DFT results

| Formula | Symmetry | Theory | Remark | Total magnetic moment per atom [Bohr magnetons per atom] |
|---|---|---|---|---|
| trigonal Na2CaTi3W3FeCo5As9 | P31m | r2SCAN | - | 0.00 |
| orthorhombic Mg2Cu | Fddd | r2SCAN+rVV10 | - | 0.00 |
| AlTi(BO3)2 | P2/c | r2SCAN+U | the magnetic order is undecided | 0.10 |
| CsYHf2O6 | P-4 | r2SCAN0 | - | 0.00 |
| orthorhombic perovskite sodium magnesium fluoride | - | r2SCAN | - | 0.00 |
| trigonal K3V5O14 (potassium pentavanadate) | P31m | r2SCAN | - | 0.00 |
| monoclinic GeW2O6 | C2/c | r2SCAN+U | - | 0.00 |
| cubic SiPF7 | P2_13 | r2SCAN+rVV10 | - | 0.00 |
| monoclinic Sc5O6 | C2/m | r2SCAN | - | 0.00 |
| Mg2Zn3O8H8Br6 | P-1 | r2SCAN+rVV10 | - | 0.00 |
| rhombohedral Co15Al13 | R-3 | r2SCAN | the magnetic order is undecided | 0.00 |
| monoclinic Pb3In2S6 | C2/m | r2SCAN | - | 0.00 |
| tetragonal MnFe3Ge6 | P-4c2 | r2SCAN | - | 0.07 |
| monoclinic ZrTeS | C2/m | r2SCAN+rVV10 | - | 0.00 |
| tetragonal LaCdPO | P4/nmm | r2SCAN | - | 0.00 |
| CsHgP | Cmcm | r2SCAN+rVV10 | - | 0.00 |